First-principles data

compound; case; method; calculated band gap Eg [eV]
Zr2InC MAX phase; under biaxial strain of +3% in the (0001) plane; vdW-DF-cx; 0.00